{"formula": "monoclinic Mn3AlTe6", "sg": "No. 6", "xc": "r²SCAN+rVV10", "phonon cutoff frequency [cm⁻¹]": 334, "mean vibrational frequency [cm⁻¹]": 129, "first-moment Debye temperature [K]": 247, "largest frequency gap in the phonon band structure [cm⁻¹]": 65, "zero-point vibrational energy (ZPVE) [meV atom⁻¹]": 23.9, "c_V(298 K) [kJ/(kg K)]": 0.250}
{"formula": "Sr8Sb4OF2", "sg": "I4/mmm", "case": "electrons", "xc": "r²SCAN with spin–orbit coupling", "maximum S²σ/τ at room temperature [×10¹⁰ W/(m K² s)]": 4.6, "maximum S²σ/τ at 600 K [×10¹⁰ W/(m K² s)]": 12, "maximum S²σ/τ at 900 K [×10¹⁰ W/(m K² s)]": 21}
{"formula": "orthorhombic La4SiO8", "sg": "No. 62", "xc": "r²SCAN", "vibrational free energy F_vib at T = 50 K [meV atom⁻¹]": 61, "vibrational free energy F_vib at T = 100 K [meV atom⁻¹]": 59, "vibrational free energy F_vib at T = 200 K [meV atom⁻¹]": 48, "vibrational free energy F_vib at T = 298 K [meV atom⁻¹]": 28, "vibrational free energy F_vib at T = 600 K [meV atom⁻¹]": -68, "vibrational free energy F_vib at T = 1000 K [meV atom⁻¹]": -251}
{"formula": "ZnO", "sg": "P63mc", "xc": "r²SCAN", "optical permittivity ε_opt": 4.47, "ionic dielectric constant": 4.74, "n": 2.11, "birefringence Δn": 0.004, "reflectance R (hν < E_g)": 0.128, "electronic polarisability [Å³ per formula unit]": 3.02, "observed": "ZnO (wurtzite, P63mc): electronic permittivity = 3.75, refractive index = 2.029 (300 K, one of two principal indices); ZnO (zincite, P63mc): size of the birefringence = 0.016 (at 589 nm, natural crystal, 99.63% ZnO)"}
{"formula": "trigonal Ba3MnRu2O9", "sg": "No. 164", "xc": "r²SCAN+U", "mean vibrational wavenumber of the Ba sublattice [cm⁻¹]": 110, "mean vibrational wavenumber of the Mn sublattice [cm⁻¹]": 184, "mean vibrational wavenumber of the Ru sublattice [cm⁻¹]": 254, "mean vibrational wavenumber of the O sublattice [cm⁻¹]": 378}
{"formula": "CuAlCr4Se8", "sg": "F-43m", "xc": "r²SCAN", "energy above the convex hull [meV atom⁻¹]": 0.0, "E_coh [eV per atom]": 3.82, "mass density [g/cm^3]": 5.36}
{"formula": "orthorhombic GaTeCl", "sg": "No. 58", "case": "holes in the valence band", "xc": "HSE06 with spin–orbit coupling", "Seebeck coefficient (1e+18 cm⁻³ doping, 900 K) [μV/K]": 616, "Seebeck coefficient (1e+19 cm⁻³ doping, 900 K) [μV/K]": 419, "Seebeck coefficient (1e+20 cm⁻³ doping, 900 K) [μV/K]": 232, "Seebeck coefficient (1e+21 cm⁻³ doping, 900 K) [μV/K]": 96}
{"formula": "orthorhombic CuMnSnS4", "sg": "No. 74", "case": "300 K", "xc": "r²SCAN", "heat-carrier mean free path (median) [nm]": 91, "v_median of heat-carrying phonons [km/s]": 2.9, "median lifetime of the phonons responsible for heat conduction [ps]": 28}
{"formula": "KCu3Se2", "sg": "C2/m", "case": "holes", "xc": "r²SCAN with spin–orbit coupling", "remark": "The undoped crystal's own electrons and holes change the coefficient by 10 μV/K or more up to 10¹⁹ per cm³ at 600 K and up to 10²⁰ at 900 K, and the second set's often at heavier doping and lower temperature too. Those values, of which some even have their sign reversed, hang on the gap, and on giving electrons and holes the same relaxation time. r2SCAN usually makes a gap too narrow. HSE06 gives these bands a gap of 1.02 eV", "Seebeck coefficient (1e+18 cm⁻³ doping, 600 K) [μV/K]": -25, "Seebeck coefficient (1e+19 cm⁻³ doping, 600 K) [μV/K]": 422, "Seebeck coefficient (1e+20 cm⁻³ doping, 600 K) [μV/K]": 281, "Seebeck coefficient (1e+21 cm⁻³ doping, 600 K) [μV/K]": 118}
{"formula": "orthorhombic Sr3MgGeN4", "sg": "No. 52", "case": "600 K", "xc": "r²SCAN", "third- to second-order force ratio F_3/F_2 in percent at classical thermal displacements": 22, "Γ_4ph as a percentage of Γ_total for heat-carrying phonons": 8, "tunnelling contribution as a percentage of thermal conductivity": 23}
{"formula": "AgCo5S8", "sg": "F-43m", "xc": "r²SCAN", "mean Ag on-site force constant [N/m]": 115, "mean Co on-site force constant [N/m]": 201, "mean S on-site force constant [N/m]": 176}
{"formula": "TlTbP2Se6", "sg": "P21", "xc": "r²SCAN+rVV10", "Tl root mean square displacement (1D RMSD) at 0 K [Å]": 0.046, "Tb root mean square displacement (1D RMSD) at 0 K [Å]": 0.037, "P root mean square displacement (1D RMSD) at 0 K [Å]": 0.047, "Se root mean square displacement (1D RMSD) at 0 K [Å]": 0.046}
{"formula": "monoclinic ordered SnTe0.25S0.75", "sg": "No. 6", "xc": "r²SCAN+rVV10 and r²SCAN", "stiffness coefficient c11 [GPa]": 36.8, "stiffness coefficient c12 [GPa]": 30.3, "stiffness coefficient c13 [GPa]": 17.2, "stiffness coefficient c22 [GPa]": 76.9, "stiffness coefficient c23 [GPa]": 16.1, "stiffness coefficient c33 [GPa]": 52.2}
{"formula": "α-Ga2O3", "sg": "R-3c", "case": "holes", "xc": "r²SCAN with spin–orbit coupling", "Seebeck coefficient (1e+18 cm⁻³ doping, 300 K) [μV/K]": 730, "Seebeck coefficient (1e+19 cm⁻³ doping, 300 K) [μV/K]": 532, "Seebeck coefficient (1e+20 cm⁻³ doping, 300 K) [μV/K]": 335, "Seebeck coefficient (1e+21 cm⁻³ doping, 300 K) [μV/K]": 151}
{"formula": "monoclinic Cu2SiS3", "xc": "r²SCAN", "remark": "signs depend on the cell's orientation", "electro-optical coefficient r53 [pm/V]": -1.21, "electro-optical coefficient r13 [pm/V]": 0.69, "electro-optical coefficient r21 [pm/V]": -0.49, "electro-optical coefficient r62 [pm/V]": 0.31}
{"formula": "monoclinic CuRuTeO6", "sg": "No. 15", "case": "300 K", "xc": "r²SCAN", "lattice thermal conductivity [W/mK]": 5.5, "isotopically pure lattice thermal conductivity [W/mK]": 5.5, "phonon thermal conductivity κ_ph in grains of size 100 nm [W/mK]": 4.0, "lattice thermal diffusivity [mm²/s]": 2.0, "constant-volume volumetric heat capacity ρc_v [MJ/(m³ K)]": 2.80, "heat-capacity-weighted anharmonic phonon linewidth as a percentage of frequency": 2.1}
{"formula": "monoclinic SnHPO3", "sg": "No. 9", "case": "mobile electrons", "xc": "HSE06 with spin–orbit coupling", "Seebeck coefficient (1e+18 cm⁻³ doping, 600 K) [μV/K]": -749, "Seebeck coefficient (1e+19 cm⁻³ doping, 600 K) [μV/K]": -551, "Seebeck coefficient (1e+20 cm⁻³ doping, 600 K) [μV/K]": -354, "Seebeck coefficient (1e+21 cm⁻³ doping, 600 K) [μV/K]": -165}
{"formula": "hexagonal PrAuGe", "sg": "No. 186", "xc": "HSE06", "a-axis electrical conductivity per relaxation time σ/τ of the undoped material at room temperature [×10¹⁸ per Ω m s]": 110, "a-axis electrical conductivity per relaxation time σ/τ of the undoped material at 600 K [×10¹⁸ per Ω m s]": 120, "a-axis electrical conductivity per relaxation time σ/τ of the undoped material at 900 K [×10¹⁸ per Ω m s]": 120, "undoped conductivity σ along lattice vector c divided by scattering time τ at room temperature [×10¹⁸ per Ω m s]": 40, "undoped conductivity σ along lattice vector c divided by scattering time τ at 600 K [×10¹⁸ per Ω m s]": 47, "undoped conductivity σ along lattice vector c divided by scattering time τ at 900 K [×10¹⁸ per Ω m s]": 55}
{"formula": "wurtz-stannite Cu2MgSiSe4", "xc": "r²SCAN", "remark": "signs depend on the cell's orientation", "r33 (ionic) [pm/V]": -0.29, "r23 (ionic) [pm/V]": 0.43, "r42 (ionic) [pm/V]": 0.21, "r13 (ionic) [pm/V]": 0.03, "r51 (ionic) [pm/V]": 0.27}
{"formula": "wurtzite GaSb", "case": "mobile electrons", "xc": "HSE06 with spin–orbit coupling", "max. power factor/τ (Seebeck magnitude ≥ 100 μV/K, T = 300 K) [×10¹⁰ W/(m K² s)]": 2.8, "max. power factor/τ (Seebeck magnitude ≥ 100 μV/K, T = 600 K) [×10¹⁰ W/(m K² s)]": 67}
{"formula": "triclinic BaGa2GeS6", "sg": "No. 1", "xc": "r²SCAN", "mean vibrational wavenumber of the Ba sublattice [cm⁻¹]": 53, "mean vibrational wavenumber of the Ga sublattice [cm⁻¹]": 185, "mean vibrational wavenumber of the Ge sublattice [cm⁻¹]": 214, "mean vibrational wavenumber of the S sublattice [cm⁻¹]": 249}
{"formula": "CsMnGa2(PO4)3·2H2O", "sg": "C2/c", "xc": "r²SCAN+U", "c_V(298 K) [kJ/(kg K)]": 0.596}
{"formula": "rhombohedral Sr14Sn3As12", "sg": "No. 146", "xc": "r²SCAN+rVV10 and r²SCAN", "centre wavenumber of the strongest Raman band [cm⁻¹]": 214, "% of total integrated Raman intensity in the dominant peak": 10, "Raman efficiency of the strongest peak [×10⁻⁹ per cm per sr]": 2600, "total Raman scattering efficiency [×10⁻⁹ per cm per sr]": 26000, "average high-frequency dielectric constant ε_∞": 9.46}
{"formula": "Li2Si", "sg": "R-3m", "xc": "HSE06 with spin–orbit coupling", "a-axis electrical conductivity per relaxation time σ/τ of the undoped material at room temperature [×10¹⁸ per Ω m s]": 520, "a-axis electrical conductivity per relaxation time σ/τ of the undoped material at 600 K [×10¹⁸ per Ω m s]": 520, "a-axis electrical conductivity per relaxation time σ/τ of the undoped material at 900 K [×10¹⁸ per Ω m s]": 520, "undoped conductivity σ along lattice vector c divided by scattering time τ at room temperature [×10¹⁸ per Ω m s]": 140, "undoped conductivity σ along lattice vector c divided by scattering time τ at 600 K [×10¹⁸ per Ω m s]": 140, "undoped conductivity σ along lattice vector c divided by scattering time τ at 900 K [×10¹⁸ per Ω m s]": 140}